BEEF-vdW on rev-vdW-DF2 geometries run on adsorbate-free rutile-type GeO2(110), ordered monolayer of the sulfonic acid C18H38O3S (R-SO3H → RSO3* + H*, R = octadecyl, H* on a surface anion), 4.2 molecules per nm², 3 per cell (remark: not checked against measurements; sensitive to the slab's thickness; not every molecule is bonded to the surface; protons moved, so the layer isn't quite the equation's product) finished: reaction energy per molecule relative to the uncoated surface and gas-phase molecules (negative = favorable) = -2.55 eV